Simulation summary

harmonic transition-state theory on optB88-vdW//rev-vdW-DF2 predicts that SiH$_3$F* → SiH$_2$F* + H* on the Si/Ti-terminated C54-TiSi$_2$(131) surface (lattice parameters a < b < c) (remark: the same calculation in rev-vdW-DF2 missed its lab check on barriers) has a log10 of the forward rate constant in s⁻¹ (200 °C) of 12.5, a log10 of the forward rate constant in s⁻¹ (300 °C) of 12.6, a log10 of the forward rate constant in s⁻¹ (400 °C) of 12.7, a log10 of the backward rate constant in s⁻¹ (300 °C, per site at unit coverages) of 8.4 and a log10 of the reaction probability per collision from the gas (300 °C) of 0.0.

harmonic transition-state theory on rev-vdW-DF2 gives the elementary step CCHCHCHC* + * → CHCHC* + CHC* on Si-terminated Mo$_3$Si(110) (remark: this method missed its lab check on barriers) a log10 of the forward rate constant in s⁻¹ (200 °C) of 0.4, a log10 of the forward rate constant in s⁻¹ (300 °C) of 2.5, a log10 of the forward rate constant in s⁻¹ (400 °C) of 4.0 and a log10 of the backward rate constant in s⁻¹ (300 °C, per site at unit coverages) of 2.0.

harmonic transition-state theory on rev-vdW-DF2 gives CH$_2$C(O)CHC(CH$_2$)O(ads) → CH$_2$CCHC(CH$_2$)O(ads) + O(ads) on the Mo(111) surface (remark: this method missed its lab check on barriers) a log10 of the forward rate constant in s⁻¹ (200 °C) of 5.5, a log10 of the forward rate constant in s⁻¹ (300 °C) of 6.8, a log10 of the forward rate constant in s⁻¹ (400 °C) of 7.8 and a log10 of the backward rate constant in s⁻¹ (300 °C, per site at unit coverages) of -1.3.

harmonic transition-state theory on rev-vdW-DF2 predicts that dissociation of adsorbed NCCN into 2 adsorbed CN on Rh(111) (remark: this method missed its lab check on barriers) has a log10 of the forward rate constant in s⁻¹ (200 °C) of 6.0, a log10 of the forward rate constant in s⁻¹ (300 °C) of 7.2, a log10 of the forward rate constant in s⁻¹ (400 °C) of 8.0 and a log10 of the backward rate constant in s⁻¹ (300 °C, per site at unit coverages) of 0.9.

harmonic transition-state theory on optB88-vdW//rev-vdW-DF2 predicts that the reaction Ru(EtCp)(dmpd)* → Ru(EtCp)* + dmpd* on Ru(0001) precovered with 0.6 dmpd per nm² (1.59 nm² cell, dmpd: 2,4-dimethylpentadienyl) (remark: the same calculation in rev-vdW-DF2 missed its lab check on clean surfaces' barriers; the path may rise further; only an estimate, as no saddle converged; may be too fast, as any rise to the separated fragments isn't counted; further bonds break past the saddle) has a log10 of the forward rate constant in s⁻¹ (200 °C) of 2.4, a log10 of the forward rate constant in s⁻¹ (300 °C) of 4.0 and a log10 of the forward rate constant in s⁻¹ (400 °C) of 5.2.

harmonic transition-state theory on rev-vdW-DF2 predicts that the reaction AlCl* → Al* + Cl* on Al/Ni-terminated NiAl(110) precovered with 10.7 O per nm² (supercell area of 0.94 nm²) (remark: this method missed its lab check on clean surfaces' barriers; the surface itself rearranges; only an estimate, as no saddle converged) has a log10 of the forward rate constant in s⁻¹ (200 °C) of -1.8, a log10 of the forward rate constant in s⁻¹ (300 °C) of 0.7, a log10 of the forward rate constant in s⁻¹ (400 °C) of 2.6 and a log10 of the backward rate constant in s⁻¹ (300 °C, per site at unit coverages) of 13.1.

harmonic transition-state theory on optB88-vdW//rev-vdW-DF2 predicts that the reaction SiFCH3* → CH3* + SiF* on Ni/Si-terminated NiSi(111) (remark: the same calculation in rev-vdW-DF2 missed its lab check on barriers) has a log10 of the forward rate constant in s⁻¹ (200 °C) of 0.6, a log10 of the forward rate constant in s⁻¹ (300 °C) of 2.6, a log10 of the forward rate constant in s⁻¹ (400 °C) of 4.0 and a log10 of the backward rate constant in s⁻¹ (300 °C, per site at unit coverages) of -2.6.

harmonic transition-state theory on rev-vdW-DF2 predicts that the reaction CH$_3$C(O)CHCHCHCH* + O* → CH$_3$C(O)CHCCHCH* + OH* on the Ir(111) surface (remark: this method missed its lab check on barriers) has a log10 of the forward rate constant in s⁻¹ (200 °C, per site at unit coverages) of -0.6, a log10 of the forward rate constant in s⁻¹ (300 °C, per site at unit coverages) of 1.9, a log10 of the forward rate constant in s⁻¹ (400 °C, per site at unit coverages) of 3.6 and a log10 of the backward rate constant in s⁻¹ (300 °C, per site at unit coverages) of 1.2.

harmonic transition-state theory on optB88-vdW//rev-vdW-DF2 predicts that the reaction CH$_3$C(N)NC(CH$_2$)CHO* + O* → CH$_3$C(N)NC(CH$_2$)CO* + OH* on the Cu(111) surface (remark: the same calculation in rev-vdW-DF2 missed its lab check on barriers) has a log10 of the forward rate constant in s⁻¹ (200 °C, per site at unit coverages) of 4.5, a log10 of the forward rate constant in s⁻¹ (300 °C, per site at unit coverages) of 6.0, a log10 of the forward rate constant in s⁻¹ (400 °C, per site at unit coverages) of 7.1 and a log10 of the backward rate constant in s⁻¹ (300 °C, per site at unit coverages) of 4.9.

harmonic transition-state theory on r2SCAN+rVV10//rev-vdW-DF2 gives the surface step SiBr* + H* → HBr* + Si* over Si-terminated MoSi$_2$(112) (tetragonal phase) (remark: the same calculation in rev-vdW-DF2 missed its lab check on barriers; the surface itself rearranges) a log10 of the forward rate constant in s⁻¹ (200 °C, per site at unit coverages) of -2.9, a log10 of the forward rate constant in s⁻¹ (300 °C, per site at unit coverages) of -0.1 and a log10 of the forward rate constant in s⁻¹ (400 °C, per site at unit coverages) of 1.9.

harmonic transition-state theory on r2SCAN+rVV10//rev-vdW-DF2 gives AlO_ads → Al_ads + O_ads on the (110) surface of tungsten (remark: the same calculation in rev-vdW-DF2 missed its lab check on barriers) a log10 of the forward rate constant in s⁻¹ (200 °C) of 11.6, a log10 of the forward rate constant in s⁻¹ (300 °C) of 11.8, a log10 of the forward rate constant in s⁻¹ (400 °C) of 11.9 and a log10 of the backward rate constant in s⁻¹ (300 °C, per site at unit coverages) of 7.5.

harmonic transition-state theory on optB88-vdW//rev-vdW-DF2 predicts that the elementary step Ta(CH$_3$)Cl* + * → Ta(CH$_3$)* + Cl* on TaSi$_2$(10$\bar{1}$2) with Si termination (remark: the same calculation in rev-vdW-DF2 missed its lab check on barriers) has a log10 of the forward rate constant in s⁻¹ (200 °C) of 6.7, a log10 of the forward rate constant in s⁻¹ (300 °C) of 7.9, a log10 of the forward rate constant in s⁻¹ (400 °C) of 8.8 and a log10 of the backward rate constant in s⁻¹ (300 °C, per site at unit coverages) of 10.0.

harmonic transition-state theory on r2SCAN+rVV10//rev-vdW-DF2 predicts that the reaction TaI$_5$* + Al* → TaI$_4$* + AlI* on Al-terminated Al$_3$Ta(110) (remark: the same calculation in rev-vdW-DF2 missed its lab check on barriers; close to its periodic image, so may depend on the cell's size) has a log10 of the forward rate constant in s⁻¹ (200 °C, per site at unit coverages) of 11.1, a log10 of the forward rate constant in s⁻¹ (300 °C, per site at unit coverages) of 11.3 and a log10 of the forward rate constant in s⁻¹ (400 °C, per site at unit coverages) of 11.5.

harmonic transition-state theory on optB88-vdW//rev-vdW-DF2 gives the elementary step Ti(NH$_2$)Cl$_2$* → Ti(NH)Cl$_2$* + H* at the N/Ti-terminated (100) surface of TiN (remark: the same calculation in rev-vdW-DF2 missed its lab check on barriers) a log10 of the forward rate constant in s⁻¹ (200 °C) of 3.4, a log10 of the forward rate constant in s⁻¹ (300 °C) of 5.0, a log10 of the forward rate constant in s⁻¹ (400 °C) of 6.1 and a log10 of the backward rate constant in s⁻¹ (300 °C, per site at unit coverages) of 6.4.

harmonic transition-state theory on RPBE//rev-vdW-DF2 gives the reaction TiCpCl3* + H* → TiCpCl2* + HCl* on Al-terminated γ-TiAl(110) (remark: may include the slab's own magnetism; probably too high; only an estimate, as no saddle converged) a log10 of the forward rate constant in s⁻¹ (200 °C, per site at unit coverages) of 1.6, a log10 of the forward rate constant in s⁻¹ (300 °C, per site at unit coverages) of 3.8, a log10 of the forward rate constant in s⁻¹ (400 °C, per site at unit coverages) of 5.3 and a log10 of the backward rate constant in s⁻¹ (300 °C, per site at unit coverages) of 12.5.

harmonic transition-state theory on rev-vdW-DF2 gives SiHI* dissociation to SiH* + I* on Si-terminated PtSi(011) (cell axes ordered b < a < c) (remark: this method missed its lab check on barriers) a log10 of the forward rate constant in s⁻¹ (200 °C) of 10.9, a log10 of the forward rate constant in s⁻¹ (300 °C) of 11.2, a log10 of the forward rate constant in s⁻¹ (400 °C) of 11.4 and a log10 of the backward rate constant in s⁻¹ (300 °C, per site at unit coverages) of 7.6.

harmonic transition-state theory on optB88-vdW//rev-vdW-DF2 gives the reaction Si$_3$H$_8$* → SiH$_3$SiH$_2$SiH$_2$* + H* on Ru/Si-terminated CsCl-type RuSi(110) (remark: the same calculation in rev-vdW-DF2 missed its lab check on barriers; an adsorbate has partly split; the surface itself rearranges; it probably has a faster way to split) a log10 of the forward rate constant in s⁻¹ (200 °C) of 5.8, a log10 of the forward rate constant in s⁻¹ (300 °C) of 6.9, a log10 of the forward rate constant in s⁻¹ (400 °C) of 7.7 and a log10 of the backward rate constant in s⁻¹ (300 °C, per site at unit coverages) of 7.5.

harmonic transition-state theory on optB88-vdW//rev-vdW-DF2 gives the reaction Al(acac)(CH3)* → Al(acac)* + CH3* on Al/Sc-terminated Al3Sc(111) (acac: acetylacetonate) (remark: the same calculation in rev-vdW-DF2 missed its lab check on barriers) a log10 of the forward rate constant in s⁻¹ (200 °C) of 0.5, a log10 of the forward rate constant in s⁻¹ (300 °C) of 2.8, a log10 of the forward rate constant in s⁻¹ (400 °C) of 4.3 and a log10 of the backward rate constant in s⁻¹ (300 °C, per site at unit coverages) of 7.7.

harmonic transition-state theory on r2SCAN+rVV10//rev-vdW-DF2 gives the reaction Ni(dmap)2* → Ni(dmap)* + dmap* on Si-terminated NiSi2(111) (dmap: 1-dimethylamino-2-propoxide) (remark: the same calculation in rev-vdW-DF2 missed its lab check on barriers) a log10 of the forward rate constant in s⁻¹ (200 °C) of 8.3, a log10 of the forward rate constant in s⁻¹ (300 °C) of 9.1, a log10 of the forward rate constant in s⁻¹ (400 °C) of 9.7, a log10 of the backward rate constant in s⁻¹ (300 °C, per site at unit coverages) of -22.2 and a log10 of the reaction probability per collision from the gas (300 °C) of 0.0.

harmonic transition-state theory on optB88-vdW//rev-vdW-DF2 gives hydrogen transfer from adsorbed CHNH$_2$ to the N-terminated ε-TaN(10$\bar{1}$1) surface to form adsorbed CHNH (remark: the same calculation in rev-vdW-DF2 missed its lab check on barriers) a log10 of the forward rate constant in s⁻¹ (200 °C) of 5.7, a log10 of the forward rate constant in s⁻¹ (300 °C) of 6.9, a log10 of the forward rate constant in s⁻¹ (400 °C) of 7.8 and a log10 of the backward rate constant in s⁻¹ (300 °C, per site at unit coverages) of -5.6.

harmonic transition-state theory on RPBE//rev-vdW-DF2 gives the reaction NbI5* + SiCl3* → NbI4* + SiCl3I* on Si-terminated NbSi2(10-12) (remark: further bonds break past the saddle) a log10 of the forward rate constant in s⁻¹ (200 °C, per site at unit coverages) of 4.5, a log10 of the forward rate constant in s⁻¹ (300 °C, per site at unit coverages) of 5.9 and a log10 of the forward rate constant in s⁻¹ (400 °C, per site at unit coverages) of 6.9.

harmonic transition-state theory on optB88-vdW//rev-vdW-DF2 predicts that the reaction Al(CH3CH(CH2)CH3)F* → AlF* + CH3CH(CH2)CH3* on Al/Co-terminated CoAl(110) (remark: the same calculation in rev-vdW-DF2 missed its lab check on barriers) has a log10 of the forward rate constant in s⁻¹ (200 °C) of 8.2, a log10 of the forward rate constant in s⁻¹ (300 °C) of 8.9, a log10 of the forward rate constant in s⁻¹ (400 °C) of 9.3 and a log10 of the backward rate constant in s⁻¹ (300 °C, per site at unit coverages) of 7.6.

harmonic transition-state theory on rev-vdW-DF2 predicts that breakdown of N$_2$ already adsorbed on mixed cobalt/silicon-terminated CoSi$_2$(110) into 2 adsorbed nitrogen atoms (remark: this method missed its lab check on barriers; a much lower path may exist) has a log10 of the forward rate constant in s⁻¹ (200 °C) of -7.3, a log10 of the forward rate constant in s⁻¹ (300 °C) of -4.0, a log10 of the forward rate constant in s⁻¹ (400 °C) of -1.7, a log10 of the backward rate constant in s⁻¹ (300 °C, per site at unit coverages) of -3.7 and a log10 of the reaction probability per collision from the gas (300 °C) of -14.1.

harmonic transition-state theory on RPBE//rev-vdW-DF2 gives the reaction AlH2(Me-amd)* → AlH2* + Me-amd* on Al-terminated θ-CuAl2(001) (Me-amd: N,N'-dimethylacetamidinate) (remark: DFT didn't follow the whole path) a log10 of the forward rate constant in s⁻¹ (200 °C) of 10.9, a log10 of the forward rate constant in s⁻¹ (300 °C) of 11.6, a log10 of the forward rate constant in s⁻¹ (400 °C) of 12.1, a log10 of the backward rate constant in s⁻¹ (300 °C, per site at unit coverages) of 7.1 and a log10 of the reaction probability per collision from the gas (300 °C) of -4.4.